Calculated properties

Compound & System & Theory & Remark & log10 of the ratio of the uptake rate on Mo(110) to that on Si$_{3}$N$_{4}$ at 250 °C & log10 of the ratio of the uptake rate on Mo(110) to that on Si$_{3}$N$_{4}$ at 400 °C & log10 of the ratio of the uptake rate on Mo(110) to that on Si$_{3}$N$_{4}$ at 550 °C \\
\hline
bare Mo(110) versus amorphous Si3N4 with 4.3 NH2 and 4.3 NH per nm² & initial uptake of MoO2Br2 with no inhibitor, precursor at 10 Pa & transition-state theory on r2SCAN+rVV10 (no better than guessing on published processes) & this method missed its lab check on sticking probabilities; first steps on ideal surfaces, not a film's selectivity; one patch of a glass that a learned potential made; the slab has a lower form; this approach missed its lab check on selectivity; uptake on Mo(110) may be too high & 0.0 & 0.0 & 0.2 \\